DFT results

crystal & symmetry & system & method & remark & result \\
\hline
HfV3C2N2 & Pmmm & - & optB86b-vdW & doubtful: it includes the strain energy of another functional's geometry & E$_{form}$ -1.0 eV atom⁻¹ \\
SrAgO$_2$ & No. 12 & +2.4% uniaxial strain along [001], other dimensions held & DFT-PBEsol & - & E$_{strain}$ 3.251 meV atom⁻¹; uniaxial tensile stress (negative in compression) 2.820 GPa \\
TaNi & P4/mmm & - & DFT-PBEsol & - & density of states within about 0.2 eV of the Fermi energy 0.937 states/eV per atom; ⟨v$_F$⟩ 4.530 10⁵ m/s; G$_H$ 58.39 GPa; polycrystalline Young's modulus (Hill) 161.2 GPa; elastic stiffness c11 331.3 GPa; elastic stiffness c12 159.7 GPa \\
Y$_2$O$_2$Te & No. 139 & at 2.5 GPa & DFT-PBEsol & - & softest optical mode frequency at q = 0 (negative if unstable) 82.56 cm⁻¹; κ$_l$,avg (300 K) 7.457 W m-1 K-1; phonon thermal conductivity κ$_{ph}$ in the plane normal to c at 300 K 9.312 W m-1 K-1; Tr(κ$_L$)/3 at 300 K with zero isotopic mass variance 7.553 W m-1 K-1 \\
SnSi$_2$ & No. 141 & - & MN15-L & - & calculated E$_{gap}$ 0.4 eV \\
AuZn$_5$ & No. 189 & -0.5% biaxial strain in the (0001) plane & PBEsol+SOC & - & density of states within about 0.2 eV of the Fermi energy 0.180 states/eV per atom \\
HfPd$_5$Zn & No. 123 & - & DFT-HSE06 & - & average volume per atom 16 Å³ per atom \\
YCu$_3$Al$_2$ & No. 191 & - & DFT-PBEsol & - & elastic stiffness c33 228.3 GPa; elastic stiffness c44 72.45 GPa; Drude plasma energy ħω_p averaged over directions 5.055 eV; intraband plasma frequency ω$_p$ (E ∥ ab) 4.809 eV; Drude plasma energy ħω_p along the c axis 5.515 eV; directionally averaged resistivity–mean free path product 11.71 10⁻¹⁶ Ω m² \\
BaCuGaGe$_2$ & No. 119 & - & r²SCAN+SOC & - & average volume per atom 21 Å³ per atom \\
Ga$_2$AlPSb$_2$ & No. 156 & -1% biaxial strain in the (10-10) plane & HISS & - & E$_{strain}$ 2.377 meV atom⁻¹; avg. in-plane stress (+ = tension) -1.501 GPa \\
LaPd4Zn & Cmmm & -3% biaxial strain in the (100) plane & TM & - & average volume per atom 17 Å³ per atom \\
ordered In$_{0.5}$Al$_{0.5}$P$_{0.75}$Sb$_{0.25}$ & No. 8 & - & r²SCAN+SOC & doubtful: it includes the strain energy of another functional's geometry & E$_{form}$ -0.4 eV atom⁻¹ \\
Pb$_4$GeTe$_5$ & No. 71 & - & DFT-PBEsol & - & G$_H$ 28.81 GPa; polycrystalline Young's modulus (Hill) 71.51 GPa; Hill-averaged Poisson ratio 0.241; longitudinal sound speed in the polycrystalline material 3.246 km/s; shear sound speed (polycrystalline) 1.896 km/s \\
Mn$_2$FeCoNi$_8$ & No. 69 & - & DFT-r2SCAN & not the ground state & E$_{form}$ -0.1 eV atom⁻¹ \\
Sb2SiO5 & Cmc21 & - & DFT-r2SCAN & doubtful: it relaxed to a cell whose proportions differ from the given one's by over 8% & E$_{form}$ -2.0 eV atom⁻¹ \\
TiAgCu$_4$ & No. 216 & - & DFT (LDA) & doubtful: it includes the strain energy of another functional's geometry & E$_{form}$ 0.0 eV atom⁻¹ \\